Computed values

GaInO₄Zn [P2/m], H-O pair (Hᵢ–Oᵢ), Ga and Zn ordered in rows, charge +1, C1 symmetry by RPBE at r2SCAN's lattice → length of the defect's H-O bond 1.001 angstrom, H···A distance (A = nearest acceptor faced by the defect H, here O) 1.696 angstrom, bond length r(O–O) in the defect center 1.458 angstrom
zinc blende GeSi, migration of the Pt interstitial, an ordered alloy, path: the lowest for long-range travel, charge 0 by DFT (PBEsol) (remark: not checked against measurements) → migration energy barrier 0.41 eV, migration volume (positive if pressure raises the barrier) -4.3 Å³, biaxial strain sensitivity of the activation energy for migration, (001) plane, tension positive, signed minimum over orientations 26 meV/%, strain derivative of the migration barrier for biaxial strain in the (001) plane (tensile positive), maximum over orientations 29 meV/%, min. dE_m/dε over orientations (uniaxial stress ∥ [110], tensile ε > 0) -12 meV/%, highest change in migration barrier per unit tensile strain over all orientations, uniaxial stress along [110] 40 meV/%
the aqueous equilibrium [Ag(C3H4N2)(H2O)3]⁺ ⇌ [Ag(C3H4N2)(OH)] + 2 H2O + H⁺, ligand, in any protonation state: pyrazole by PBE0-D3(BJ)/SMD//B3LYP-D4 with no outer waters and a literature proton hydration energy (remark: the same calculation in ωB97M-V/SMD missed its lab check; the method's mean absolute error on like measurements is 4.1 log units) → dissociation constant (pKa, 25 °C) 8.2
Ru [P63/mmc], cleavage through a sheet of Si on Ru sites in the (0001) plane, 3.95 Si per nm² or 1 per 4 primitive cells of the plane, neutral cell, cut between atomic planes 2.13 Å apart by DFT (r2SCAN) (remark: this method missed its lab check) → change in relaxed work of separation per Si atom (bulk-to-surface segregation energy, negative if embrittling) -1.00 eV, relative change in relaxed cleavage energy compared with the pristine crystal -11.1 %
H/Si(111) (initially one H atop each surface Si) with 2.6 × 10¹⁴ cm⁻² of the H replaced by F, recoil ejection of F from the surface, kick along the outward normal to the F atom, which has 1 F-Si bond to the surface and is outermost, 1.15 nm² cell at 0 K by r2SCAN molecular dynamics (remark: not checked against measurements) → estimated outward translational energy of the desorbed F atom after a recoil of 6.659 eV 0.17 eV, estimated outward translational energy of the desorbed F atom after a recoil of 8.433 eV 2.19 eV
non-crystalline In-Ga oxide of metal composition In:Ga = 1:5, Ga atom (bonded to 4 O; 2.33 Å from the defect) at interstitial H (charge +1; as a hydroxyl; nearest metals Ga at 2.3 Å, Ga at 2.6 Å, Ga at 2.6 Å, Ga at 2.7 Å and Ga at 2.9 Å) by LAK on r2SCAN geometries (remark: such values missed their lab check; a learned potential made the glass) → ⁷¹Ga QCC (C_Q) 4.6 MHz
aqueous cleavage of the Si-Si bond of SiH2(OH)-SiH2CH3 (a cluster model of carbon-doped silicon) by OH⁻, 3 further explicit waters, etchant at 1 mol/L, associative path by ωB97M-V/SMD//B3LYP-D4 (remark: this method missed its lab check) → ΔG of the reactant complex vs. separated reactants (25 °C) -9.6 kJ/mol, G_rel of the 1st TS (forming Si–O bond, 25 °C, zero at separated reactants) 42.8 kJ/mol, G_rel of the intermediate (adduct, 25 °C, separated reactants as reference) 16.1 kJ/mol, G_rel(TS2) for Si-Si scission and H transfer (T = 25 °C, isolated reactants = 0) 45.3 kJ/mol, relative Gibbs energy of the post-reaction complex (25 °C, separated reactants as zero) -117.6 kJ/mol
PH on Rh(211) by rev-vdW-DF2 (remark: this method missed its lab check) → E_f (vs. PH₃(g), H₂(g)) -2.95 eV
near-interface regular Ga–O bond, a-Al₂O₃ on a-InGa₃Zn₂O₈, 0.9 Å into the amorphous InGa3Zn2O8 from interface 2, total charge 0, reaction: Ga-O + H2O → Ga-OH + H-O by RPBE (remark: one path at one site in one model; not checked against measurements) → ETS − EFS 0.72 eV
the reaction Ti(CH3CH(CH3)O)3(NH3)* → Ti(CH3CH(CH3)O)3* + NH3* on N/Ti-terminated TiN(100) by r2SCAN+rVV10//rev-vdW-DF2 (remark: the same calculation in rev-vdW-DF2 missed its lab check; the saddle is mainly another motion than the bond's breaking) → activation energy from the adsorbed reactant 0.29 eV
ionic dissociation of H₂S in liquid H2O yielding HS⁻ + H⁺, ligand, in any protonation state: sulfide by ωB97M-V/SMD//B3LYP-D4 with no outer waters and a literature proton hydration energy (remark: this method missed its lab check; the method's mean absolute error on like measurements is 3.0 log units) → dissociation constant (pKa, 25 °C) 12.6, ΔG° of reaction at 25 °C 71.7 kJ/mol
HCl on clean monoclinic HfO₂(1̄11), coverage 0.76 per nm², reacted: split into Cl (on Hf) and H (on O), 1 Cl-H bond opened by r2SCAN+rVV10 (remark: not checked against measurements) → reactive chemisorption energy, gas-phase reference (negative = exothermic) -2.21 eV